- 4H-silicon carbide, nearest-neighbor C_Si–Mg_Si pair, 4H polytype, charge +1, spin 3/2, on the hexagonal site of Si and the quasi-cubic site of Si, about Cs symmetry, nucleus: C with 3 Si at 1.85 to 1.86 Å and 1 Mg at 2.13 Å, 3.15 Å from the atom with the most spin, mean of 2 alike: PBEsol on HSE06 geometries isotropic HFCC for ¹³C 8.55 MHz, anisotropic ¹³C HFC A_aniso (A∥ = A_iso + 2A_aniso) 9.78 MHz, integrated spin magnetization in the atom's Voronoi volume 0.331 electrons